Formula & Space group & Theory & Crystallographic density D$_x$ [g cm⁻³] & Energy relative to the most stable decomposition products [meV/atom] & E$_{coh}$ [eV/atom] \\
\hline
Cs3EuAlTe4 & P1 & DFT (PBE) & 3.90 & 92 & 2.96 \\